First-principles data

Formula; Symmetry; System; Functional; Remark; Computed band gap [eV]; lab value
CsNaPo(1 0 0) slab; P4/nmm; film 8.0 angstroms in thickness; HSE06; -; 1.9; -
Zr3PdAu2Zn3; P-62m; -; optB88-vdW; -; 0.0; -
InGaAl8As8Sb2; Pm; -; HSE06; -; 1.3; -
copper niobate(1 0 0) slab; P-1; film 3.6 angstroms in thickness; HLE16; not the ground state; 0.3; bulk CuNb2O6 (phase not stated): band gap = 1.9 eV
YAuSi(11-20) slab; P-6m2; film 8.5 angstroms in thickness; PBEsol; -; 0.0; -
Mg6RhAg(1 0 0) slab; I4/mmm; film 4.6 angstroms in thickness; HSE06; -; 0.0; -
ordered Ge0.4Si0.6; C2/c; -; MS-PBEl; -; 0.9; -
Cs2GeCl5Br; I4mm; -; r2SCAN+SOC; -; 2.3; -